Simulation summary

When Ti$_{Mg}$ in magnesium oxide (charge 0, spin 1, about C2h symmetry, nucleus: O with 5 Mg at 2.03 to 2.10 Å and 1 Ti at 2.19 Å, 2.19 Å from the atom with the most spin, mean of 2 alike) is calculated with PBEsol on HSE06 geometries, the a$_{iso}$(¹⁷O) is 2.06 MHz, the axial component of the ¹⁷O hyperfine tensor, (A∥ − A$_{iso}$)/2 is 1.92 MHz, the e²qQ/h for ¹⁷O is -0.41 MHz and the N↑ − N↓ in the atom's Voronoi cell is 0.065 electrons.
We ran HISS on an In dangling bond (backed by two As and two O) with Si in place of the In near the interface of Al2O3 on In-terminated InAs(001) (distance into InAs from interface 1: 1.0 Å (upper cation-terminated (001) face of InAs, Al$_{2}$O$_{3}$ overlayer)) (remark: one site in one model; one charge is only metastable; the same calculation in HSE06 missed its lab check) and found that its energy of the +2/+1 transition level relative to the valence-band edge of InAs is 1.23 eV.
We ran optB88-vdW//rev-vdW-DF2 on the reaction CH2CCHC* → CH2CCC* + H* on Co/Si-terminated CoSi2(110) (remark: the same calculation in rev-vdW-DF2 missed its lab check) and found that its energy barrier for the surface reaction from the adsorbed initial state is 1.05 eV.
When bilayer In$_{2}$S$_{3}$ in the α-In$_{2}$Se$_{3}$ structure with oppositely polarized layers (octahedral sides inward, AbBcA BaCcB stacking) (layers pressed together at 1 GPa, registry given from bottom to top, anions as capital letters) is calculated with r2SCAN+rVV10 (remark: not checked against measurements; a layer's own planes slip at some shifts, so it may keep its form only by symmetry), the perpendicular distance between facing atomic planes of neighbouring layers is 2.827 angstrom, the ΔV (top vacuum − bottom vacuum) is -0.6 mV, the rigid-layer shear (C) mode frequency is 18.6 cm-1, the layer-breathing mode (LBM) frequency for rigid layers is 32.1 cm-1, the difference in mean electrostatic potential at the atomic sites (upper layer minus lower) is -1.1 mV and the net electron gain of the top layer from the bottom layer is -0.49 ×10¹² cm⁻².
We ran PBE0-D3(BJ)//ωB97X-D3(BJ) on the gas-phase dissociation SbCl2(NEtMe) → SbCl(NEtMe) + Cl (remark: not checked against measurements) and found that its dissociation energy at 0 K is 3.49 eV.
When the etch step (*Si)2(*SiF)GeF + HF(g) → (*Si)2GeF2 + *SiHF (HF breaking the Ge-Si dimer bond) on Si$_{0.5}$Ge$_{0.5}$(100)-(2×1), with one F on each dimer atom (starting geometry around one Ge atom: Ge-F bond of 1.74 Å, Ge-Si bonds of 2.40, 2.41 and 2.46 Å, in a cell of 1.22 nm²) is calculated with transition-state theory on r2SCAN+rVV10 (remark: this method missed its lab check on barriers; one random arrangement of the alloy), the log10 of the surface reaction rate constant in s⁻¹ at 25 °C, from the adsorbed state is -14.5, the log10 of the surface reaction rate constant in s⁻¹ at 250 °C, from the adsorbed state is -2.8 and the log10 of the surface reaction rate constant in s⁻¹ at 600 °C, from the adsorbed state is 3.5.
We ran r2SCAN+rVV10 on a ferroelectric Pca2_1 ZrO$_{2}$(111) film sandwiched between Ru(0001) electrodes under short-circuit conditions (6 cation planes thick, hcp Ru strained to fit the film, abrupt single-domain model, polarization counted from cubic fluorite, with 1/2 N added for each outermost cation at its top interface, polarized toward the top interface, at the interface that the polarization points away from) (remark: not checked against measurements) and found that its number of contacts per unit area between film O and electrode Ru atoms is 10.9 per nm², its shortest distance from a film oxygen atom to an electrode ruthenium atom is 1.98 angstrom, its average O–Ru contact length (O in the film, Ru in the electrode) is 2.17 angstrom, its number of contacts per unit area between film Zr and electrode Ru atoms is 32.8 per nm², its shortest distance from a film zirconium atom to an electrode ruthenium atom is 2.97 angstrom and its average Zr–Ru contact length (Zr in the film, Ru in the electrode) is 3.45 angstrom.
When B$_{Be}$ in wurtzite beryllium oxide (charge +1, C3v symmetry, atom: the defect's B, with 4 O as neighbours) is calculated with HSE06 at r2SCAN's lattice, the largest wavenumber from the one-atom partial Hessian (rest of the lattice frozen) is 857 cm-1.
We ran r2SCAN+rVV10 on SrSnO$_{3}$ (perovskite) ((001)-oriented film under -2% biaxial strain, space group P21/m, pseudocubic setting with a ≤ b) (remark: this method missed its lab check; r2SCAN+rVV10 missed a lab check of how strain shifts anatase's soft mode) and found that its c-axis soft-mode frequency is 148 cm-1.
We ran ωB97M-V//ωB97X-D3(BJ) on gaseous Mn(EtCp)(OH)⁻ (anion of: (ethylcyclopentadienyl)(hydroxo)manganese) (remark: spin-contaminated) and found that its 2S+1 (ground state) is 5.
We ran PBEsol on HSE06 geometries on a Ge dangling bond (backed by three Ge) (charge 0; spin moment 1 μB; at the interface; nearest its centre are Ge at 0.0 Å, Ge at 2.5 Å and Ge at 2.5 Å) in a stack of (001)Ge/GeO$_{2}$ structure (model no. 2) (remark: atoms' shifts narrowly missed their lab check; one small model of the interface) and found that its initial-state Ge 2p binding energy shift due to the defect, for a single atom 0.0 Å from the defect centre is -0.06 eV, its initial-state contribution to the defect-induced Ge 2p binding-energy shift ΔE$_{B}$ of an individual atom 2.5 Å from the defect center (algebraically lower of 2 distinct shifts at that distance) is -0.16 eV, its defect-induced Ge 2p BE shift without final-state effects (one atom 2.5 Å from the defect center, higher signed value of the 2 site types there) is 0.02 eV, its initial-state Ge 2p binding energy shift due to the defect, for a single atom 2.6 Å from the defect centre is -0.08 eV, its initial-state O 1s binding energy shift due to the defect, for a single atom 3.2 Å from the defect centre is 0.06 eV and its average initial-state O 1s BE shift due to the defect for 2 atoms 3.6 Å from its center is -0.07 eV.
We ran PBEsol on HSE06 geometries on the C$_{O}$–W$_{Hf}$ center in monoclinic hafnium oxide (spin-1 defect with charge -2, at the oxygen site surrounded by 4 hafnium atoms at an average of 2.20 Å, symmetry close to C1) and found that its total spin population on the C atoms is 0.11 electrons, its total spin population on the Hf atoms is 0.26 electrons, its total spin population on the O atoms is 0.43 electrons and its total spin population on the W atoms is 1.19 electrons.